First-principles data

Cs₂PbZn₂S₄ (C2/m, monoclinic) | TASK | harmonic mean of the directional hole effective masses 1.254 m₀